Simulation summary

formula  space group  case  method  result
IrCu  P-6m2  -0.75% uniaxial strain along [1-100]  PET-MAD-S 1.6 (machine-learned potential)  energy relative to the unstrained cell 0.745 meV/atom; uniaxial stress, positive in tension -2.463 GPa
CuAu-I ordered In₀.₅Ga₀.₅As  #115  biaxially strained by +0.8% in the (001) plane  r²SCAN  energy relative to the unstrained cell 1.002 meV/atom; mean in-plane stress, positive in tension 0.763 GPa
Cs₂CdZnO₃  #7  biaxially strained by +1% in the (100) plane  SevenNet-l3i5+D3(BJ) (machine-learned potential)  energy relative to the unstrained cell 1.225 meV/atom; mean in-plane stress, positive in tension 1.005 GPa
TaPt₃  #59  -3% equibiaxial strain in (001), other strain components zero  EAM (force field)  energy relative to the unstrained cell 45.92 meV/atom; mean in-plane stress, positive in tension -16.51 GPa